Calculated properties

Task: estimate the LDA result for MnSnN2 (P3m1) (+1.5% biaxial strain in the (0001) plane, other dimensions held).
Answer: net spin moment 0.59 μB/atom